First-principles data

r²SCAN gives an In atom (bonded to 4 O; to 5 O without the defect; 2.80 Å from the defect) at an O vacancy (charge +2; the missing O was bonded to 3 In and 1 Zn; nearest metals In at 2.2 Å, In at 2.4 Å, In at 2.8 Å, In at 3.3 Å and Zn at 3.5 Å) in amorphous InGaZnO4 of low density (5.53 g/cm³) (remark: such values missed their lab check, which had only other elements; a learned potential made the glass; includes a lasting rearrangement of the glass) a ¹¹⁵In quadrupolar coupling constant C_Q of -312 MHz and an EFG asymmetry parameter η of 0.57.